We ran r²SCAN+U, with Eu²⁺ and U = 5 eV on EuInAlS4 [Ama2, orthorhombic] and found that its lowest empty 4f level in r2SCAN+U is 11.1 eV and its energy position of the topmost occupied 4f state from r²SCAN+U is 0.6 eV.
We ran DFT (r2SCAN) on Ni5B [Cmcm] and found that its volumetric mass density is 8.74 g cm⁻³, its energy above the convex hull of competing phases is 67 meV/atom, its cohesive energy E_c is 5.00 eV atom⁻¹ and its DOS at the Fermi level is 0.91 per eV per atom.
We ran DFT (r2SCAN) on ThIrGe2Si [Imm2] and found that its magnetization M is 0.00 μB per atom.
When Eu3Ir4Ge4 [I-43m, cubic] is calculated with DFT (r2SCAN), the maximum magnetic moment on an individual atom is 6.76 μB, the J_s is 0.00 T, the spin polarization ratio at the Fermi energy (absolute value) is 0.0 % and the energy by which FM order is favored over the best competing order is -4 meV per magnetic atom.
We ran r²SCAN+rVV10 on Na2PtBe [P63/mmc, hexagonal] and found that its E_f is -0.18 eV atom⁻¹.
We ran r²SCANh on AcO(N3) [P4/nmm, tetragonal] and found that its E_f is -1.35 eV atom⁻¹.
We ran DFT (r2SCAN) on Ba2CoAsO6 [R-3m, rhombohedral] (remark: the magnetic order is undecided) and found that its maximum magnetic moment on an individual atom is 2.67 μB, its J_s is 0.04 T, its spin polarization ratio at the Fermi energy (absolute value) is 48 % and its energy by which FM order is favored over the best competing order is -5 meV per magnetic atom.
When Sr2NCl [R-3m] is calculated with DFT-PBE, the magnetization M is 0.00 μB per atom.
When CsLiWS4 [I-4, tetragonal] is calculated with hybrid DFT (HSE06), the calculated band gap E_g is 2.82 eV.
When MgSc2O4 [R3m, rhombohedral] is calculated with DFT-PBE, the magnetization M is 0.00 μB per atom.
When BiSn2Se2I3 [P3m1, trigonal] is calculated with r²SCAN+rVV10, the volumetric mass density is 5.87 g cm⁻³, the energy above the convex hull of competing phases is 28 meV/atom and the cohesive energy E_c is 2.88 eV atom⁻¹.
We ran r²SCAN+rVV10 on ReCl2F2 [I4/mmm, tetragonal] and found that its E_f is -1.44 eV atom⁻¹.
When Na3VS4 [P-421c, tetragonal] is calculated with DFT-PBE, the mean atomic volume is 22.5 Å^3/atom.
When SrCuIO6 [R3, rhombohedral] is calculated with DFT (r2SCAN) (remark: the magnetic order is undecided), the maximum magnetic moment on an individual atom is 1.01 μB, the J_s is 0.00 T and the energy by which FM order is favored over the best competing order is 0.0 meV per magnetic atom.
When PBr4 [R-3m] is calculated with hybrid DFT (HSE06), the calculated lowest direct bandgap is 2.41 eV.
We ran r²SCAN+rVV10 on Hg2GeF6 [C2/m] and found that its calculated band gap E_g is 2.95 eV.